Simulation summary

rhombohedral PuGa3 by r2SCAN meta-GGA (remark: metallic, and in good metals electrons carry most of the heat) => B/G 1.65, speed of longitudinal sound waves 3.74 km/s, transverse sound velocity 2.16 km/s, mean sound speed 2.40 km/s, characteristic Debye temperature Θ 266 K, κ_ph,min 0.62 W/(m K)
Ti2Rh3Zn (#123) by r2SCAN meta-GGA => real part ε_1 of the complex permittivity for 633 nm light 10, imaginary part of the dielectric function at 633 nm 18
NiAs-type IrSn by r2SCAN meta-GGA => Ir 5d PDOS per atom integrated over occupied states 8.2, occupied Ir 5d band centre relative to E_F -2.55 eV, Sn 5s PDOS per atom integrated over occupied states 1.4, occupied Sn 5s band centre relative to E_F -7.84 eV, Sn 5p PDOS per atom integrated over occupied states 2.4, occupied Sn 5p band centre relative to E_F -3.71 eV
La2GeS5 (P21/c) by r2SCAN + SOC => valence-band spin splitting Δ_v 0.00 meV, valence-band spin-splitting constant 0.00 eV Å, spin splitting Δ_CB 0.00 meV, spin-splitting strength α in the conduction band 0.00 eV Å